Task: estimate the r²SCAN+rVV10 result for a free-standing ZrO2 slab (parent phase: polar orthorhombic Pca21, orientation: (001), cation layers: 6) (polar axis: c, cell area: 27 Å², HF uptake: 2 per face per cell, face labels: as-cut polarization) (remark: not checked against measurements).
Answer: bulk energy of the parent phase with respect to monoclinic P21/c bulk 34.8 meV per cation

Task: estimate the harmonic transition-state theory on RPBE//rev-vdW-DF2 result for the surface reaction BCl2_ads → BCl_ads + Cl_ads on single-crystal Mo(110).
Answer: log10 k_fwd (s⁻¹) at 200 °C 12.3, log10 k_fwd (s⁻¹) at 300 °C 12.4, log10 k_fwd (s⁻¹) at 400 °C 12.4 and log10 of the site-normalized backward rate constant in s⁻¹ at unit coverages, 300 °C 0.9

Task: estimate the hybrid DFT (HSE06) result for interstitial H near the SiO2/Si0.75Ge0.25(001) interface, with the Si0.75Ge0.25 strained to Si (5.6 Å into the amorphous SiO2 from interface 1, bonded to 1 O at charge +1, bonded to 1 Si at charge -1, Fermi level at the VBM of Si0.75Ge0.25, against H2 molecules) (remark: one site in one model; not checked against measurements).
Answer: E_form(q = +1) 1.12 eV and E_form(q = 0) 2.48 eV

Task: estimate the HSE06 on r²SCAN geometries result for H-doped In2O3 (Ia-3, 9.5×10²⁰ cm⁻³, 2.08% of O sites substituted) (periodic dopants in charge state q = 0, undoped lattice parameters from r2SCAN, w/o SOC) (remark: this method missed its lab check).
Answer: EF − EV 3.769 eV, blue shift of the absorption edge 1.195 eV, electron optical mass 0.413 mₑ and unscreened plasma energy ħω_p 1.79 eV

Q: What does r²SCAN+rVV10 give for the band of the antisymmetric deformation of SiH3 bonded to Si (4 modes per cell) at the reacting site after the step Si2H6(g) → SiH3* + SiH3* (at an adatom and the nearest rest atom (bare Si and bare Si)) on clean Si(111)-2×2 with adatoms (supercell cross-section 1.5 nm²) (remark: the product may have lower forms)?
A: The intensity-weighted band center in the harmonic approximation is 932 1/cm and the harmonic wavenumber ν̃ of the deuterated analogue (D instead of H) is 668 1/cm.

Task: estimate the r²SCAN with HSE06 band edges result for the point defect Gd_Mg in magnesium oxide MgO (#225) (at the chemical-potential limit giving the lowest formation energy, Δμ(Gd) = -0.45 eV, Δμ(Mg) = 0 eV (elemental references)) (remark: the guest's 4f shell is frozen; not checked against measurements).
Answer: formation energy in the +1 charge state with the Fermi level at the valence band maximum -2.42 eV and formation energy for EF in the middle of the band gap 0.85 eV

Q: What does DFT (PBEsol) give for the Au_5 cluster on a 1T-HfS2 monolayer (putative global minimum, unreacted with the surface) (remark: the same calculation in r2SCAN+rVV10 missed its lab check; rests on an intact structure that is metastable against reacting with the surface)?
A: The binding energy per atom relative to isolated adatoms (positive = bound) is 0.73 eV and the E_(N−1) + E1 − EN (adsorbed clusters and isolated adatom) is 1.32 eV.

Q: What does r²SCAN-D4//ωB97X-D3(BJ) give for the gas-phase dissociative electron attachment e⁻ + PdMe → Pd + CH3⁻ (remark: not checked against measurements)?
A: The 0 K thermochemical limit for the reaction is 2.23 eV.

Q: What does DD-PBE0 give for amorphous indium zinc oxide (2:1 In:Zn) with one O replaced by F (at the oxygen site with four indium nearest neighbours at 2.13, 2.17, 2.18 and 2.24 Å prior to defect formation) (remark: a learned potential made the glass; not checked against measurements; one site in one model; includes a lasting rearrangement of the glass)?
A: The transition level ε(1+/1-) measured down from the CBM is -1.24 eV.

Task: estimate the r²SCAN+rVV10 result for wurtzite AlN with Zn on 12.5% of the cation sites and Si on 12.5% of the cation sites (stress-free, one quasi-random Al36Zn6Si6N48 cell, uniform polarization reversal through the layered hexagonal structure) (remark: this method missed its lab check; real films switch at far lower fields).
Answer: ideal coercive field from the steepest point of the switching energy profile, forward 37.0 MV/cm and ideal coercive field from the steepest point of the switching energy profile, backward 36.8 MV/cm

Task: estimate the B2GP-PLYP-D3(BJ)//ωB97X-D3(BJ) result for the gas-phase dissociative electron attachment e⁻ + MoCp2H2 → MoCp2H⁻ + H (remark: not checked against measurements).
Answer: 0 K thermochemical limit for the reaction 2.07 eV

Q: What does r²SCAN-D4/SMD//B3LYP-D4 give for the hydrolysis of the Si–F bond of SiH3-F in water (microsolvated by 3 additional waters, in pure water, associative channel) (remark: this method missed its lab check)?
A: The free energy of activation ΔG_act (25 °C, max. rise from reactants or any prior minimum) is 50.7 kJ mol⁻¹ and the decadic logarithm of the Eyring–Polanyi rate per bond in s⁻¹ at 25 °C in neat water is 3.9.

Q: What does HSE06 on r²SCAN geometries give for an O atom (bonded to 1 Ga and 2 Zn at 1.83 to 1.93 Å) in a-InGaZnO4 (cooling rate 3 K/ps) (quenched structure 1, no defects) (remark: such values missed their lab check; a learned potential made the glass)?
A: The ¹⁷O C_Q is 3.45 MHz.

Task: estimate the scalar-relativistic ωB97M-V result for an isolated neutral He–Cd atom pair (lowest state found, E(AB) − E(A) − E(B)) (remark: not checked against measurements).
Answer: interaction energy ΔE_int at 0.07 Å 11192.5 eV, interaction energy ΔE_int at 0.1 Å 6494.6 eV, interaction energy ΔE_int at 0.125 Å 4480.3 eV, interaction energy ΔE_int at 0.15 Å 3254.8 eV, interaction energy ΔE_int at 0.2 Å 1927.3 eV and interaction energy ΔE_int at 0.25 Å 1253.6 eV

Task: estimate the RPBE ΔSCF on r²SCAN+rVV10 geometries result for a C atom (in C3H9Si; bonded to 3 H and Si; C-Si 1.89 Å; one of 2 alike) of reacted SiMe3Cl (split into C3H9Si (on Ta) and Cl (on Ta)) on bare, distorted (100) surface of cubic TaN (surface coverage 0.65 nm⁻²) (remark: its lab check passed, but had no case like this; the thin slab distorts; the surface is metastable, as it has a lower form; the slab is probably too thin, so it may be 0.4 eV off; other products may be lower).
Answer: binding energy Eb of the carbon 1s level with respect to the Fermi energy after calibration to one experimental line 284.15 eV

Q: What does LAK on r²SCAN geometries give for a Zn atom (bonded to 4 O; 3.14 Å from the defect) at interstitial H (charge -1; as H on metal; nearest metals Zn at 1.6 Å, Zn at 1.7 Å, Zn at 2.4 Å, Zn at 2.6 Å and Zn at 3.1 Å) in amorphous In-Zn-O with In:Zn = 1:5 (remark: such values missed their lab check; a learned potential made the glass; usually not the lowest form at this charge)?
A: The ⁶⁷Zn C_Q is 12.5 MHz.